Q: What does RPBE on r2SCAN geometries give for Mg on Ru's site at the coherent twin boundary on (10-11) in Ru (P6₃/mmc) (remark: not checked against measurements)?
A: The E_seg at the tighter in-plane site of the fault, negative for binding is -0.126 eV and the ΔE_seg (most favorable site near the fault, negative = segregation favored) is -0.199 eV.

Task: estimate the HSE06 on r2SCAN geometries result for Si on C's site at the single Shockley stacking fault (4,2) on (0001) in SiC (P63mc) (6H polytype, Zhdanov numbers counted towards the Si face, charge 0) (remark: not checked against measurements).
Answer: E_seg at the site nearest the fault plane, negative for binding 0.000 eV